At the HSE06 level, tetragonal CsBe₄As₃ (P4/mmm) (+3% uniaxial strain along [001], other dimensions held) shows a theoretical smallest direct gap of 1.400 eV, a harmonic mean of the directional hole effective masses of 0.276 m₀, an E_strain of 3.831 meV per atom and a uniaxial tensile stress (negative in compression) of 2.157 GPa.